Computed values

amorphous phase of InGaZnO4 (3 K/ps quench), O atom (bonded to 1 In, 1 Ga and 1 Zn; 2.88 Å from the defect) at an O vacancy holding one H (charge -1; as H on metal; the missing O was bonded to 1 In, 1 Ga and 1 Zn; nearest metals In at 1.7 Å, Ga at 1.8 Å, Zn at 2.1 Å, Zn at 2.8 Å and Ga at 3.1 Å) | LAK on r2SCAN geometries (remark: such values missed their lab check; a learned potential made the glass; metals trap two of the electrons, and in HSE06 such forms are almost never as stable as charge +1) | nuclear quadrupole coupling constant C_Q of ¹⁷O 3.14 MHz